Computed values

* V_O in a-In-Zn-O (In:Zn = 1:2), structure 5, 156 atoms per cell, E_F = E_C, μ = ½E(O2): HSE06 (relaxed in HSE06) (remark: a learned potential made the glass; not checked against measurements; the highest saddle's energy is only estimated) lowest formation energy plus long-range migration barrier (charge +2) 3.12 eV
* V_O in a-In-Zn-O (In:Zn = 2:1), structure 4, 168 atoms per cell, E_F = E_C, μ = ½E(O2): DD-PBE0 (remark: a learned potential made the glass; not checked against measurements) lowest formation energy plus long-range migration barrier (charge +2) 2.96 eV
* oxygen vacancy, low-density amorphous InGaZnO4, 5.24 g/cc, structure 7, 168 atoms per cell, E_F = E_C, μ = ½E(O2): HSE06 (remark: a learned potential made the glass; not checked against measurements; corrected for the glass's own relaxation; a lower path may be missing) lowest formation energy plus long-range migration barrier (charge +2) 3.98 eV
* oxygen vacancy (V_O) in amorphous indium gallium zinc oxide with In:Ga:Zn = 1:2:1, structure 3, 171 atoms per cell, E_F = E_C, μ = ½E(O2): r²SCAN (remark: a learned potential made the glass; not checked against measurements; corrected for the glass's own relaxation) lowest formation energy plus long-range migration barrier (charge +2) 3.76 eV
* interstitial hydrogen in amorphous indium gallium zinc oxide (In:Ga:Zn = 2:3:1), mean over samples, E_F = E_c, versus ½H2: DD-PBE0 (remark: a learned potential made the glass; the activation energy is too high, to judge by measurements) lowest formation energy plus long-range migration barrier (charge +1) 0.82 eV
* interstitial H in amorphous In-Ga oxide (In:Ga = 1:2), 180-atom sample no. 6, Fermi level at the conduction band minimum, against ½H2: HISS (remark: a learned potential made the glass; the activation energy is too high, to judge by measurements) lowest formation energy plus long-range migration barrier (charge +1) 0.83 eV
* interstitial H in amorphous Ga2O3, 180-atom sample no. 1, Fermi level at the conduction band minimum, against ½H2: HISS (remark: a learned potential made the glass; the activation energy is too high, to judge by measurements) lowest formation energy plus long-range migration barrier (charge +1) 1.76 eV
* interstitial H in amorphous In-Ga-Zn oxide (In:Ga:Zn = 1:3:6), 154-atom sample no. 2, Fermi level at the conduction band minimum, against ½H2: HSE06 (remark: a learned potential made the glass; the activation energy is too high, to judge by measurements) lowest formation energy plus long-range migration barrier (charge +1) 0.43 eV
* an O vacancy in amorphous In-Ga-Zn oxide (In:Ga:Zn = 10:1:1), 177-atom sample no. 6, Fermi level at the conduction band minimum, against ½O2: HSE06 (remark: a learned potential made the glass; not checked against measurements; corrected for the glass's own relaxation) lowest formation energy plus long-range migration barrier (charge +2) 2.04 eV
* V_O in a-Ga-Zn-O (Ga:Zn = 1:2), mean over samples, E_F = E_c, versus ½O2: HSE06 (relaxed in HSE06) (remark: a learned potential made the glass; not checked against measurements) lowest formation energy plus long-range migration barrier (charge +2) 4.69 eV